Computed values

## V5Ge3 (space group I4/mcm), compare: elements
GGA-PBEsol results
DFT energy gap at the PBEsol level: 0.00 eV
experiment: band gap = 0 eV (metallic, no gap)

## YCoGa (space group Pnma), compare: mixture
GGA-PBEsol results
DFT energy gap at the PBEsol level: 0.00 eV

## TaRe (space group Pm-3m), compare: elements
GGA-PBEsol results
DFT energy gap at the PBEsol level: 0.00 eV

## orthorhombic PtSi (space group Pnma), compare: elements
GGA-PBEsol results
DFT energy gap at the PBEsol level: 0.00 eV
experiment: band gap = 0 eV (B31, a metal, no gap)

## K5Te3 (space group I4/m), compare: mixture
GGA-PBEsol results
DFT energy gap at the PBEsol level: 0.06 eV

## Ta4ZnB (space group P4/mcc), compare: mixture
GGA-PBEsol results
DFT energy gap at the PBEsol level: 0.00 eV